bare W(110), Cl atom (in Cl3Ti; bonded to Ti) of the adsorbed product of the step TiCl4 → TiCl3* + Cl*, coverage 0.88 per nm² by PBEsol ΔSCF on r2SCAN+rVV10 geometries (remark: its lab check passed, but had no case like this; the product may have lower forms) -> Cl 2p3/2 core-level binding energy relative to E_F (calibrated against one experimental peak) 198.36 eV
MoO2Cl2 on a clean Ge(111) slab with a (2×2) adatom–rest-atom structure, molecular adsorption, coverage 0.60 nm⁻² by rev-vdW-DF2//r2SCAN+rVV10 (remark: the same calculation in r2SCAN+rVV10 missed its lab check; partly dissociated, with a bond stretched by over 18%; a bond of the surface opens) -> adsorption energy, defined as E(adsorbate/surface) − E(surface) − E(free adsorbate) -0.99 eV
layered hexagonal AlN co-doped with 12.5 cat% Li and 25 cat% Hf, held flat, σ = 0, single SQS configuration, Al30Hf12Li6N48 by HSE06 on r2SCAN+rVV10 geometries (remark: this method missed its lab check) -> theoretical energy gap (counting any defect levels) 2.65 eV
the reaction Rh(EtCp)(chd)* → Rh(chd)* + (EtCp)* on Rh(211) precovered with 7.9 O per nm², 1.78 nm² cell, chd: 1,3-cyclohexadiene by harmonic transition-state theory on r2SCAN+rVV10//rev-vdW-DF2 (remark: the same calculation in rev-vdW-DF2 missed its lab check on clean surfaces' barriers; the layer rearranges into a higher form than its reference, and a lower one may exist; an adsorbate's ring lies on the surface, and has nearly left its metal; a lower path may have been missed; the slab's lower magnetic state isn't used; may be too fast, as any rise to the separated fragments isn't counted) -> log10 of the forward rate coefficient in s⁻¹ at 200 °C 8.7, log10 of the forward rate coefficient in s⁻¹ at 300 °C 9.5, log10 of the forward rate coefficient in s⁻¹ at 400 °C 10.1
α-quartz SiO2(10-10) with 7.6 vicinal silanols per nm², reaction O-H* + Si2Cl6 → O-Si(SiCl3)Cl2* + HCl (first ligand exchange; SiCl3 = trichlorosilyl), A_cell = 1.31 nm² by transition-state theory on HSE06-D3(BJ)//r2SCAN+rVV10 (remark: r2SCAN+rVV10 missed its lab check on barriers) -> log10 of the gas-surface reaction rate per available site (s⁻¹) at a reactant partial pressure of 1 Torr and 100 °C -1.5, log10 of the gas-surface reaction rate per available site (s⁻¹) at a reactant partial pressure of 1 Torr and 200 °C -1.4, log10 of the gas-surface reaction rate per available site (s⁻¹) at a reactant partial pressure of 1 Torr and 300 °C -1.2, log10 of the gas-surface reaction rate per available site (s⁻¹) at a reactant partial pressure of 1 Torr and 400 °C -1.1, log10 of the first-order rate constant in s⁻¹ for barrier crossing from the adsorbed state at 100 °C 3.1, log10 of the first-order rate constant in s⁻¹ for barrier crossing from the adsorbed state at 200 °C 4.9
AlAs (F-43m) with a substitutional zinc concentration of 1.4×10²¹ cm⁻³ (6.25% of the aluminum sublattice), neutral dopants in a periodic supercell, undoped r2SCAN lattice parameters, without SOC by LAK on r2SCAN geometries (remark: the same calculation in HSE06 missed its lab check) -> optical effective mass of holes m*_opt 0.589 m_e, unscreened plasma frequency 1.79 eV
elementary step *SiH3N(C(CH3)(NCH(CH3)2))(CH(CH3)2) → *iPr-amd + *SiH3 on CoSi(100) (Co/Si-terminated), iPr-amd: N,N'-diisopropylacetamidinate by harmonic transition-state theory on rev-vdW-DF2 (remark: this method missed its lab check on barriers; a lower, chelated state may have been missed; a lower path, on which other bonds change too, may exist; it probably has a faster way to split) -> log10 of the forward rate coefficient in s⁻¹ at 200 °C -4.6, log10 of the forward rate coefficient in s⁻¹ at 300 °C -1.6, log10 of the forward rate coefficient in s⁻¹ at 400 °C 0.5
alpha-PdCl2(110), top Pd atom (originally bonded to 4 Cl) carrying 1 Me2amd (the surface has 1 Cl fewer; Me2amd = N,N'-dimethylacetamidinate), 1.55 nm² slab cell by r2SCAN+rVV10 -> q_Bader(Pd) 0.71 e, total Bader charge of the ligands -0.13 e, Pd atom outward displacement 0.80 Å, shortest bond length between the Pd atom and the surface 2.31 Å, number of bonds still linking the Pd atom to the surface 3